Simulation summary

* Ba3In2Ge2 [Immm], (100) surface, 6.7 Å film: DFT-PBEsol surface energy γ 0.72 J/m²
* palladium ditelluride (PdTe2) [Pa-3, cubic], Te-site Bi (BiTe), site fraction 1/16: PET-OMAD-S (machine-learned potential) substitution energy -0.18 eV
* Cu2HgGeSTe3 [Cm], (010) surface, 12.7 Å film: SCAN+rVV10 ionization potential 5.23 eV
* (001) Ti3Zn2N surface [P4_132, cubic], 8.4 Å thick: PET-MAD-S 1.6 (machine-learned potential) surface energy γ 2.41 J/m²
* Fe6AlGaSi4 [P6/mmm, hexagonal]: DFT (LDA) elastic stiffness coefficient c13 101.7 GPa, elastic stiffness coefficient c33 343.0 GPa, elastic stiffness coefficient c44 99.32 GPa, highest Γ-point phonon frequency of the simulation cell 495.2 cm⁻¹, maximum local spin moment 1.380 Bohr magnetons, E_MAE (easy axis > 0) 0.123 meV atom⁻¹
* Co [P6/mmm], (0001) surface, 11.2 Å film: DFT-PBEsol surface energy γ 3.18 J/m²; vs observed: Co (Fm-3m): mean surface energy 2.282 J/m² (high temperature, near melting point)
* FeSi2 [P4/mmm], Rh substituting for Si, 1 in 16: hybrid DFT (HSE06) electronic DOS in a window of about ±0.4 eV centered on the Fermi energy 0.175 states/eV per atom
* Ag5Zn2Ga4 [C2/m], (110) surface, 9.0 Å film: DFT (r2SCAN) electronic DOS in a window of about ±0.2 eV centered on the Fermi energy 0.295 states/eV per atom